Calculated properties

| crystal | symmetry | method | enthalpy of formation [eV/atom] |
|---|---|---|---|
| Hf3ZrO8 | I-42m, no. 121 | SevenNet-0 (machine-learned potential) | -3.5 |
| CuPd2AuSn2 | P-3m1, no. 164 | PET-OMat-S (machine-learned potential) | -0.3 |
| Y3LuO6 | R3 | MACE-MPA-0 (machine-learned potential) | -3.7 |
| Sm3Y3V3Fe20 | R3m, no. 160 | GGA-PBE | 0.0 |